The (10-10) surface of ZrV2N3 (P-3m1, #164) (t_film = 5.2 Å) was studied in GGA-PBEsol, where its vacuum work function equals 4.59 eV.
Li3Mg2 (C2/m, #12) was studied in GGA-PBE, where its mean density of states in a window of roughly ±0.2 eV centred on EF equals 0.442 states/eV per atom, its modulus of rigidity (Hill average) equals 12.29 GPa and its isotropic Young's modulus in the Voigt–Reuss–Hill (VRH) scheme equals 31.20 GPa.
Within PBE0@PBE, the (001) surface of clinopyroxene magnesium metagermanate (C2/c, #15) (t_film = 10.2 Å) is found to have an IP of 8.09 eV.
In3GaAs4 (Pm, #6) was studied in PET-MAD-S 1.6 (machine-learned potential), where its average volume per atom equals 27.0 Å³ per atom.
Neutral antisite P on the Lu sublattice in zircon-type lutetium phosphate (36-atom supercell, referenced to the pure elements) was studied in MACE-MPA-0 (machine-learned potential), where its formation energy E_f equals 9.31 eV.
Within GGA-PBEsol, the (100) surface of FeCoPt (Imm2, #44) (t_film = 3.9 Å) is found to have an average nearest-neighbor distance of 2.404 Å, a geometric slab thickness excluding atomic radii of 2.650 Å and a separation of the closest pair of atoms of 2.244 Å.
TiAl3-type VPd3 was studied in WC, where its magnetization M equals 0.16 μB/atom.
In the lab, AgCl (Fm-3m) shows an ionisation energy of 7.55 eV (UPS). Within HSE06@PBE, the (001) surface of rock-salt silver chloride (Fm-3m, #225) (t_film = 13.6 Å) is found to have an IP of 6.59 eV.
Ag2AlF5 (P4/mmm, #123) was studied in PET-MAD-S 1.6 (machine-learned potential), where its E_f equals -2.49 eV atom⁻¹.
Within GGA-PBEsol, a neutral Si vacancy (next to 2 C) in Si5C4Ge (Cm) (30-atom cell) is found to have a mean density of states in a window of roughly ±0.4 eV centred on EF of 0.138 states/eV per atom.
Experiment gives NbN (phase not stated) a formation enthalpy of -59 kcal/mol (298 K). δ′-niobium nitride was studied in PET-OMat-S (machine-learned potential), where its E_f equals -0.94 eV atom⁻¹.
The (010) surface of CuAl3 (C2/m, #12) (t_film = 4.2 Å) was studied in GGA-PBEsol, where its surface energy equals 1.26 J/m^2.
An Ag-on-Ge substitution in rutile germanium dioxide (P42/mnm, #136) (-2% biaxial strain in the (001) plane, 1/8 doping) was studied in GGA-PBE (remark: doubtful: the moment doesn't fit the electron count, so bands are partly filled on this k-mesh), where its total spin magnetic moment of the cell equals 0.500 μB and its largest single-site spin moment (m_max) equals 0.184 μB.
MnPSe3 (manganese phosphorus triselenide) (C2/m, #12) was studied in LDA, where its magnetization M equals 0.92 μB/atom.
In the lab, bulk AlN (wurtzite, P63mc) shows a band gap of 6.23 eV (direct). The (001) surface of B1 aluminum nitride (t_film = 22.2 Å) was studied in PBE+D4, where its theoretical band gap Eg equals 3.53 eV.
When TaN (ε, hexagonal, P-62m) is measured, the band gap is 0 eV (a metal, no gap). Within r²SCAN, TaN (tantalum nitride) (P63/mmc, #194) is found to have a theoretical band gap Eg of 0.00 eV.
CaMg9FeCo (P-6m2) was studied in GGA-PBEsol, where its mass density equals 2.476 g/cm^3, its average nearest-neighbor distance equals 2.776 Å, its lattice parameter a equals 9.442 Å, its cell length c equals 3.245 Å, its average distance d_avg from Co to the 9 nearest atoms equals 2.700 Å and its average distance d_avg from Fe to the 9 nearest atoms equals 2.784 Å.
Within GGA-PBEsol, PdSeS (P212121) is found to have a lattice parameter a of 5.594 Å, a cell parameter along the b axis of 5.702 Å and a cell length c of 7.550 Å.
The (11-20) surface of AlB2-type yttrium diboride (t_film = 11.5 Å) was studied in GGA-PBEsol, where its surface energy equals 2.26 J/m^2.
Within SCAN, the (100) surface of CaMgH4 (P21/m) (11.5 Å film) is found to have a CBM depth below vacuum of 3.08 eV.
Within r²SCAN, In8Al3GaP12 (P1, #1) (remark: doubtful: it includes the strain energy of another functional's geometry) is found to have an E_f of -0.46 eV atom⁻¹.
The (110) surface of fcc ruthenium (t_film = 8.0 Å) was studied in EAM (force field), where its surface energy equals 2.90 J/m^2.
The (11-20) surface of NiAs-type chromium antimonide (t_film = 6.0 Å) was studied in GGA-PBEsol, where its mean density of states in a window of roughly ±0.4 eV centred on EF equals 0.690 states/eV per atom, its spin polarization around the Fermi energy equals 24.91 % and its largest single-site spin moment (m_max) equals 3.421 μB.
Fe2Co2NiPt3 (I4mm, #107) was studied in GGA-PBEsol, where its theoretical band gap Eg equals 0.00 eV.